compound, case, functional, remark, ¹¹⁵In C_Q [MHz]
amorphous InGaZnO4 (cooled at 3 K/ps), "In atom (bonded to 5 O at 2.09 to 2.19 Å), defect-free, quenched sample 8", HSE06 on r²SCAN geometries, "such values missed their lab check, which had only other elements; a learned potential made the glass; the sign means little, as η is near 1", 166